Simulation summary

| formula | system | theory | remark | result |
|---|---|---|---|---|
| corundum (Al2O3) | Mg(Al)-V(O) pair, energetically preferred configuration in each charge state | HSE | not checked against measurements | hydrostatic strain-induced shift in formation energy for charge state q = -1 at ΔV/V = -1.5%, with EF at the valence band maximum 69 meV; hydrostatic strain-induced shift in formation energy for charge state q = -1 at ΔV/V = +1.5%, with EF at the valence band maximum -77 meV; formation energy at -2% (001) biaxial strain relative to the unstrained crystal, charge state -1, Fermi level at the valence band maximum 82 meV; formation energy at +2% (001) biaxial strain relative to the unstrained crystal, charge state -1, Fermi level at the valence band maximum -354 meV; E_form(ε = -1%) − E_form(ε = 0), uniaxial σ ∥ [100], q = -1, EF = EV, lowest-energy orientation 8 meV; E_form(ε = +1%) − E_form(ε = 0), uniaxial σ ∥ [100], q = -1, EF = EV, lowest-energy orientation -71 meV |
| Si | Al(Si)-Fe(i) pair, energetically preferred configuration in each charge state | HSE | - | change in defect formation energy at -1.5% volumetric strain under hydrostatic deformation, charge state 0 87 meV; change in defect formation energy at +1.5% volumetric strain under hydrostatic deformation, charge state 0 -84 meV; change in defect formation energy at -2% biaxial strain in the (001) plane, most favorable orientation, charge state 0 138 meV; change in defect formation energy at +2% biaxial strain in the (001) plane, most favorable orientation, charge state 0 -147 meV; strain-induced shift in formation energy for the lowest-energy defect orientation, uniaxial stress along [110], -1% strain, q = 0 21 meV; strain-induced shift in formation energy for the lowest-energy defect orientation, uniaxial stress along [110], +1% strain, q = 0 -45 meV |